Compound & Case & Functional & Remark & ¹¹⁵In quadrupolar coupling constant C_Q [MHz] \\
\hline
amorphous In-Ga-Zn-O (In:Ga:Zn = 4:1:1) & In atom (bonded to 5 O at 2.07 to 2.27 Å), quenched, defect-free, sample ID 1 & HSE06 on r2SCAN geometries & such values missed their lab check, which had only other elements; a learned potential made the glass & 241 \\
amorphous InGaO_x (In/Ga = 3/1) & In atom (bonded to 6 O; to 5 O without the defect; 3.38 Å from the defect) at an O vacancy holding one H (charge +1; as H on metal; the missing O was bonded to 3 In and 1 Ga; nearest metals Ga at 1.7 Å, In at 2.2 Å, In at 2.5 Å, Ga at 3.3 Å and In at 3.4 Å) & LAK on r2SCAN geometries & such values missed their lab check, which had only other elements; a learned potential made the glass & -242 \\